AsFO in P2₁, no. 4 by AK13 -> hole mass (harmonic mean over directions) 2.100 m_e